Simulation summary

Sc2Ni3Rh [#166] was studied in DFT-r2SCAN, where its Bader partial charge averaged over Sc sites equals 1.53 e, its Bader partial charge averaged over Ni sites equals -0.60 e and its Bader partial charge averaged over Rh sites equals -1.25 e.

Ruddlesden-Popper SrLa2Al2O7 was studied in DFT-r2SCAN, where its Bader partial charge averaged over Sr sites equals 1.61 e, its Bader partial charge averaged over La sites equals 2.10 e, its Bader partial charge averaged over Al sites equals 2.59 e and its Bader partial charge averaged over O sites equals -1.57 e.

NaHoPd6O8 [#200] was studied in DFT-r2SCAN, where its Bader partial charge averaged over Na sites equals 0.89 e, its Bader partial charge averaged over Ho sites equals 2.18 e, its Bader partial charge averaged over Pd sites equals 0.84 e and its Bader partial charge averaged over O sites equals -1.02 e.

Ca10(AsO4)6Se [#147] was studied in DFT-r2SCAN, where its Bader partial charge averaged over Ca sites equals 1.64 e, its Bader partial charge averaged over As sites equals 2.80 e, its Bader partial charge averaged over O sites equals -1.32 e and its Bader partial charge averaged over Se sites equals -1.48 e.

Sr3GaSb3 [#64] was studied in r2SCAN+rVV10, where its Bader partial charge averaged over Sr sites equals 1.42 e, its Bader partial charge averaged over Ga sites equals 0.12 e and its Bader partial charge averaged over Sb sites equals -1.46 e.

Within r2SCAN+U+rVV10, KCdCo2Cl8 [#2] is found to have a Bader partial charge averaged over K sites of 0.90 e, a Bader partial charge averaged over Cd sites of 1.25 e, a Bader partial charge averaged over Co sites of 1.29 e and a Bader partial charge averaged over Cl sites of -0.59 e.

Within DFT-r2SCAN, Y6Al3O [#36] is found to have a Bader partial charge averaged over Y sites of 1.24 e, a Bader partial charge averaged over Al sites of -1.98 e and a Bader partial charge averaged over O sites of -1.51 e.

Within r2SCAN+U+rVV10, Mg2CrI6 [#12] is found to have a Bader partial charge averaged over Mg sites of 1.68 e, a Bader partial charge averaged over Cr sites of 1.12 e and a Bader partial charge averaged over I sites of -0.74 e.